Computed values

## Cs2BiSe6 (R-3, No. 148)
r²SCAN+rVV10 results
magnetic moment: 0.00 μB/atom

## LiInGeS4 (I-4, No. 82)
r²SCAN+rVV10 results
change of the mean refractive index with pressure: 26.63 10⁻³ per GPa
largest stress-optic coefficient: 25.71 per TPa
largest acousto-optic figure of merit for longitudinal sound: 31.92 10⁻¹⁵ s³/kg
largest Brillouin figure n⁷p²/ρv: 979 10⁻⁹ m² s/kg